DFT results

We ran one-shot HSE06 on r2SCAN+rVV10 orbitals and geometries on a slab model of the tetragonal ZrO<sub>2</sub> (110) surface (P42/nmc, free-standing, 8 cation layers) (indexed in a 3.6 × 3.6 × 5.2 Å basis, double-sided H<sub>2</sub>O adsorption, 2 per side per 26 Å² cell) (remark: not checked against measurements; sensitive to the arrangement of H; the k-mesh can miss a band edge) and found that its electron affinity (from the bulk band edge, mean of both faces) is 1.01 eV.
When an isolated slab with 5 metal-atom layers built from bulk P21/c HfO<sub>2</sub> in the (111) orientation (adsorbate density 3 NH<sub>3</sub>/49 Å² on each face) is calculated with one-shot HSE06 on r2SCAN+rVV10 orbitals and geometries (remark: not checked against measurements; sensitive to the arrangement of H; the k-mesh can miss a band edge), the electron affinity (from the bulk band edge, mean of both faces) is -0.55 eV.
We ran one-shot HSE06 on r2SCAN+rVV10 orbitals and geometries on a free-standing (111) film of 3 cation layers cut from polar orthorhombic (Pca21) Hf0.5Zr0.5O2 (polar axis c, Hf and Zr in alternate planes, with 1 × (OH⁻ added on the positive face and H⁺ added on the negative face) per 45 Å² cell) (remark: not checked against measurements; sensitive to the arrangement of H; the k-mesh can miss a band edge) and found that its electron affinity (from the bulk band edge, polarization's positive face) is 1.95 eV and its electron affinity (from the bulk band edge, polarization's negative face) is 1.53 eV.
When a free-standing (001)-cut membrane of rutile-structured TiO<sub>2</sub> (P42/mnm) comprising 5 cationic layers (uncovered surfaces) is calculated with HSE06 on r2SCAN+rVV10 geometries (remark: not checked against measurements; the k-mesh can miss a band edge), the electron affinity (from the bulk band edge, mean of both faces) is 2.86 eV.